DFT results

r²SCANh predicts that Mg$_2$Hg$_4$Se$_5$S [P1] has a calculated lowest direct band-gap energy E$_{dir}$ of 0.956 eV. rev-vdW-DF2 predicts that SrBi$_2$O$_4$ [C2/m] ((100) in-plane biaxial strain of -3%, no out-of-plane cell relaxation) has a calculated lowest direct band-gap energy E$_{dir}$ of 2.613 eV.